r2SCAN run on tetragonal FeCo₂ in No. 123, (110) surface finished: surface energy = 2.55 J/m2
r2SCAN run on hexagonal Gd₃WO₆(BO₃) in No. 173, (112̄0) surface finished: surface energy = 1.08 J/m2
r²SCAN+rVV10 run on AgMg2InS4 in Pmn21, (120) surface finished: surface energy = 0.64 J/m2
r2SCAN run on orthorhombic LiNbN₂ in No. 62, (010) surface finished: surface energy = 0.73 J/m2
r²SCAN+rVV10 run on BiPS4 in Ibca, (011) surface finished: surface energy = 0.25 J/m2
r2SCAN run on tetragonal Zn₂GeS₄ in No. 82, (112) surface finished: surface energy = 0.57 J/m2
r2SCAN run on NaRu2O4 in Pnma, (100) surface finished: surface energy = 1.14 J/m2
r²SCAN+rVV10 run on tetragonal LiSbS in No. 129, (201) surface finished: surface energy = 0.36 J/m2
r2SCAN run on orthorhombic ScNbO₄ in No. 65, (100) surface finished: surface energy = 0.66 J/m2
r²SCAN+rVV10 run on BiInO2 in P21/m, (20-1) surface (remark: perhaps lowered by a distortion) finished: surface energy = 0.80 J/m2
r2SCAN run on hexagonal ErHPo in No. 187, (101̄1) surface (remark: may be polar) finished: surface energy = 0.63 J/m2
r2SCAN run on cubic Co₈N in No. 225, (111) surface finished: surface energy = 2.01 J/m2
r2SCAN run on hexagonal KLiS in No. 194, (101̄1) surface finished: surface energy = 0.44 J/m2
PBEsol run on rhombohedral ScHf₂NbCo₈ in No. 160, (0001) surface, spin polarization neglected finished: surface energy = 2.60 J/m2
r²SCAN+rVV10 run on orthorhombic BiInS₂ in No. 26, (001) surface (remark: may be polar) finished: surface energy = 0.48 J/m2
r2SCAN run on orthorhombic ScPt₂Si in No. 63, (130) surface finished: surface energy = 1.59 J/m2
r2SCAN run on tetragonal BeCdSn₂As₄ in No. 82, (121) surface finished: surface energy = 0.65 J/m2
r2SCAN run on orthorhombic BaCdO₂ in No. 62, (011) surface finished: surface energy = 0.86 J/m2
r2SCAN run on rhombohedral Sc₂GeTe in No. 166, (101̄7) surface finished: surface energy = 0.79 J/m2
r2SCAN run on orthorhombic TiTa₆W₅ in No. 38, (001) surface finished: surface energy = 2.91 J/m2
r2SCAN run on Ti3NbIn2C2 in P3m1, (10-10) surface finished: surface energy = 1.90 J/m2
r2SCAN run on orthorhombic SrDy₂O₄ in No. 62, (302) surface finished: surface energy = 1.26 J/m2
r2SCAN run on monoclinic Ba₅Te₃I₃ in No. 12, (010) surface finished: surface energy = 0.24 J/m2
r2SCAN run on orthorhombic Sr₃Cu₄Zn₄ in No. 71, (100) surface finished: surface energy = 0.69 J/m2